DFT results

HSE run on CoSb2O3Br2, S on the O site (site 2 of 2) in a sheet, 1 in 12 (remark: not the ground state; doubtful) finished: ionisation energy = 6.96 eV